First-principles data

Crystal; Space group; Theory; Remark; Formation energy [eV/atom]
BaSn3O4; P-62c; LDA; doubtful: it includes the strain energy of another functional's geometry; -2.00
HT-TiPtGe; Pnma; PET-MAD-S 1.6 (machine-learned potential); -; -0.85